We ran DFT-PBEsol on the band of the symmetric C-H stretch of CH3 bonded to Si (12 modes per cell) on α-cristobalite SiO$_{2}$(101) surface with 2.4 trimethylsiloxy and 2.4 OH groups per nm² (slab model with a cell area of 1.6 nm²) (remark: one of several forms of this termination) and found that its average length of the bonds undergoing the stretching vibration is 1.104 Å.
We ran r2SCAN+rVV10 on the band of the Ge-H stretch of GeH bonded to Ge and two Si (one mode per cell) at the reacting site after the step NH3(g) → NH2* + H* (at the two atoms of one dimer (bare Ge and bare Ge)) on otherwise H-passivated Si(001)-(2×1) surface (slab model with a cell area of 2.4 nm²) (remark: the product may have lower forms) and found that its average length of the bonds undergoing the stretching vibration is 1.538 Å and its axial component of the bond's Cartesian interatomic force constant is 15.2 eV/Å².